DFT results

We ran r²SCAN+rVV10 on monoclinic Ba2GeAs2 (010) (No. 14) (Ba termination above Ba and 2 As) and found that its surface energy per unit area is 0.74 J/m^2.

We ran r²SCAN+rVV10 on a neutral vacant selenium site in telluronevskite (Bi3TeSe2) (under Se-rich growth conditions, lattice site 2d (1/3, 2/3, 0.06)) and found that its E_form is 1.93 eV.